First-principles data

When Na2CO3·10H2O (Cc) is calculated with r²SCAN+rVV10, the CBM effective mass is 0.57 m0.
When GeS2 (I-42d) is calculated with DFT (r2SCAN), the CBM effective mass is 1.10 m0.
When C9H15N9OZn (Cc) is calculated with r²SCAN+rVV10, the CBM effective mass is 13.00 m0.
When CsSm(SeO3)2 (C2/c) is calculated with DFT (r2SCAN), the CBM effective mass is 2.00 m0.
When BaPuTiO6 (P-31c) is calculated with DFT (r2SCAN), the CBM effective mass is 15.00 m0.
When K2YbMgAs2 (P-4m2) is calculated with r²SCAN+rVV10, the CBM effective mass is 0.48 m0.
When Rb3KCu2F9 (P-3m1) is calculated with DFT (r2SCAN), the CBM effective mass is 43.00 m0.
When DyCoO3 (Pnma) is calculated with r²SCAN+U, the CBM effective mass is 1.40 m0.
We ran r²SCAN+U on RaW(PO4)2 (C2/m) and found that its CBM effective mass is 11.00 m0.
When Cs3LaAc2O6 (C2/m) is calculated with DFT (r2SCAN), the CBM effective mass is 0.56 m0.
When RbZn4AsP2 (P4/mmm) is calculated with DFT (r2SCAN), the CBM effective mass is 0.24 m0.
When c-Zr3N4 (I-43d) is calculated with DFT (r2SCAN), the CBM effective mass is 0.43 m0.